Calculated properties

## thermal ALD of WSi2 on Si-terminated tetragonal WSi2(112) using WCl6 and then Si3H8, doses: 10 Pa for 2 s then 100 Pa for 10 s, with 5 s purges
a mean-field microkinetic model on rev-vdW-DF2 (worse than guessing on published processes) results
remark: this model missed its lab check; some by-products' volatility is assumed; whether it grows is reversed if a metal atom can join or leave the film with one halogen; saturation is unsure, as dense layers rebuild the surface; no growth of WSi2; that may be false, as this functional puts deposition too far uphill
net Si growth per cycle at 200 °C: 0.00 atoms/nm²
net W growth per cycle at 200 °C: 0.00 atoms/nm²